1. cobalt–lutetium neutral-atom pair in isolation, head-on impact, CM-frame energies, lowest electronic state obtained: scalar-relativistic ωB97M-V (remark: not checked against measurements) minimum interatomic separation R<sub>min</sub> in a collision at 1 eV 1.745 Å, minimum interatomic separation R<sub>min</sub> in a collision at 3 eV 1.617 Å, minimum interatomic separation R<sub>min</sub> in a collision at 10 eV 1.445 Å, minimum interatomic separation R<sub>min</sub> in a collision at 30 eV 1.260 Å, minimum interatomic separation R<sub>min</sub> in a collision at 100 eV 1.037 Å, minimum interatomic separation R<sub>min</sub> in a collision at 300 eV 0.835 Å
2. amorphous HfO<sub>2</sub> with an unpassivated surface, etch step HBr(g) → Br (on 1 Hf) + H (on 1 O) (HBr splitting its H-Br bond, starting over Hf and O), 1.19 nm² supercell: RPBE//r²SCAN+rVV10 (remark: not checked against measurements; one patch of a glass that a learned potential made) pre-reaction adsorption energy, negative for a bound state 0.11 eV, ΔE<sub>rxn</sub> (separated reactants → product) -1.43 eV
3. SiI<sub>3</sub>CH<sub>2</sub>CHCH<sub>2</sub> on the Si-terminated IrSi(011) surface (axes b < a < c): optB88-vdW//rev-vdW-DF2 (remark: the same calculation in rev-vdW-DF2 missed its lab check on binding energies) ΔG of adsorption at 200 °C and a pressure of 10 Pa, harmonic adsorbate model 0.12 eV, ΔG of adsorption at 300 °C and a pressure of 10 Pa, harmonic adsorbate model 0.45 eV, ΔG of adsorption at 400 °C and a pressure of 10 Pa, harmonic adsorbate model 0.78 eV
4. substitutional Sn at the Ta site 4.0 Å below the Al-terminated Al<sub>3</sub>Ta(110) surface, Sn moves off-site on relaxation: r²SCAN+rVV10 on rescaled rev-vdW-DF2 geometries (remark: the same calculation in rev-vdW-DF2 missed its lab check on pure metals) substitution energy referenced to solid α-Sn and solid Ta 3.22 eV
5. the reaction Ir(acac)(CO)2* → Ir(CO)2* + acac* on Al/Ir-terminated IrAl(110), acac: acetylacetonate: rev-vdW-DF2 (remark: this method missed its lab check; DFT didn't follow the whole path) barrier height from the adsorbed reactant to the transition state 0.95 eV, energy of the activated complex relative to the reactant in the gas phase -1.77 eV
6. Al3Nb (I4/mmm), Si on Nb's site, D022 structure: r²SCAN + defect scattering theory (remark: not checked against measurements; only the initial slope, as a whole at.% may add far less; may not be converged with the cell's size) Δρ<sub>0</sub>,avg/c in the dilute limit 617 μΩ cm per at.%, residual resistivity increase per at.% of defects along [100], dilute limit 671 μΩ cm per at.%, c-axis residual resistivity per atomic percent in the dilute limit 508 μΩ cm per at.%
7. B at the symmetric (11-21)[1-100] tilt GB in Ru (hcp), interstitially segregated, 1.19 solute atoms per square nanometre: r²SCAN + Landauer transport (remark: this method missed its lab check on pure metals' clean boundaries; may not be converged) solute-induced increase in specific grain boundary resistance 0.076 fΩ m², resistance-area product 0.472 fΩ m², average reflection probability R 42.5 %, specific Landauer conductance (per unit area) 0.9004 ×10¹⁵ S/m²
8. third transition state in the aqueous cleavage of the Y-O bond of Y(OH)2(H2O)-OY(OH)2(H2O) (a cluster model of Y2O3) by H2O2 (keeping its O-O bond), 3 further explicit waters, etchant at 1 mol/L, a path on which the metal first binds the new group; at this point: Y-O breaks: B3LYP-D4/C-PCM d(Y–O) for the bond to the leaving group 3.158 Å, modulus of the imaginary frequency ω<sub>i</sub> 112 1/cm
9. fluorinated m-HfO<sub>2</sub>(-111), F areal density 18.3 × 10¹⁴ cm⁻², top Hf atom (originally bonded to already come out onto the surface, 6.3 Å from its site, and has 6 F) carrying 3 acac (the surface has 3 F fewer), reconstructed surface, 1.31 nm² cell: r²SCAN+rVV10 (remark: crowded by its periodic images; the surface has many rebuilt forms, and lower ones may exist; the surface is metastable, as it has a lower form) Bader net atomic charge (NAC) of Hf 2.83 e, total net charge on the ligands (Bader) -1.81 e, outward displacement Δz of the hafnium atom -0.03 Å, shortest bond length between the Hf atom and the surface 2.10 Å, number of bonds still linking the Hf atom to the surface 2
10. H-precovered Si(001)-(2×1), reaction site excepted, with one Sb atom as the nearest non-bonded top-layer neighbour of like type, reaction SiHCl3(g) → SiHCl2* + Cl* (dissociative adsorption) at the two atoms of one dimer (bare Si and bare Si), no H bonded to Sb, surface unit cell of 2.36 nm²: HSE06-D3(BJ)//r²SCAN+rVV10 (remark: r2SCAN+rVV10 missed its lab check on barriers) ΔE‡ (from the adsorbed state) 0.13 eV, E<sub>TS</sub> − E(separated reactants) -0.42 eV, activation energy for the back reaction 2.24 eV, maximum uphill energy along the reaction pathway, from any state to any later one 0.13 eV
11. the reaction NbF5(g) + 13/2 SiH2I2(g) → NbSi2(s) + 5/4 SiF4(g) + 13/4 SiI4(g) + 13/2 H2(g): CCSD(T) with measured sublimation enthalpies and rev-vdW-DF2's formation energy of the solid change in enthalpy on reaction, ΔH, at 298 K -5.31 eV
12. a-Ga<sub>2</sub>O<sub>3</sub>, Ga atom (neighbours O at 1.90, 1.94, 1.95, 1.97 and 1.98 Å; nearest metal Ga at 2.76 Å; 4.47 Å from the defect) at an O vacancy (charge +1; the missing O was bonded to 3 Ga; nearest metals Ga at 1.9 Å, Ga at 2.3 Å, Ga at 2.9 Å, Ga at 3.2 Å and Ga at 3.5 Å): HSE06 on r²SCAN geometries (remark: a learned potential made the glass; this form is never the stable one in HSE06) site-projected s spin magnetisation (PAW sphere) 0.001 electrons, p-electron spin moment of the atom within its PAW sphere -0.001 electrons, local d spin magnetization in the PAW sphere 0.000 electrons
13. clean Ru(0001) compared with amorphous SiO<sub>2</sub> with an OH density of 4.1 nm⁻², initial uptake of tris(dimethylamino)silane after the inhibitor aniline (100 Pa; a full layer wherever it stays), under 10 Pa of precursor: transition-state theory on optB88-vdW//r²SCAN+rVV10 (no better than guessing on published processes) (remark: r2SCAN+rVV10 missed its lab check on sticking probabilities; first steps on ideal surfaces, not a film's selectivity; one patch of a glass that a learned potential made; the slab has a lower form; this approach missed its lab check on selectivity; uptake on Ru(0001) is rough) base-10 logarithm of the uptake rate on Ru(0001) relative to SiO<sub>2</sub> at 150 °C -1.8, base-10 logarithm of the uptake rate on Ru(0001) relative to SiO<sub>2</sub> at 250 °C -1.9, base-10 logarithm of the uptake rate on Ru(0001) relative to SiO<sub>2</sub> at 350 °C -1.7
14. the gas-phase reaction [Hf(iPr)4]2 → 2 Hf(iPr)4: r²SCAN-D4//PBE0-D3(BJ) (remark: not checked against measurements; the dimer is a loose pair) dissociation enthalpy ΔH at 298 K 24.3 kJ/mol
15. gaseous Mo(NtBu)(NH2)2, name: diamido(tert-butylimido)molybdenum: B2GP-PLYP-D3(BJ)//ωB97X-D3(BJ) (remark: a ground state's spin is unsure) singlet–triplet splitting ΔE<sub>ST</sub> (triplet minus singlet, no ZPE) 0.16 eV
16. gaseous BrF2, name: bromine difluoride: ωB97X-D3(BJ) bromine–fluorine distance (centre to ligand) 1.825 Å, ∠F–Br–F 155 degrees